4H-SiC, Rh-for-Si substitution (RhSi), 4H polytype, charge 0, spin 1/2, on the hexagonal site of Si, about Cs symmetry, nucleus: Si with 4 C at 1.86 to 1.88 Å, 3.12 Å from the atom with the most spin by DD-PBE0 on HSE06 geometries (remark: the isotropic part lacks core polarization) => isotropic ²⁹Si hyperfine coupling a -18.9 MHz, axial ²⁹Si hyperfine coupling b (A∥ = a + 2b) -1.45 MHz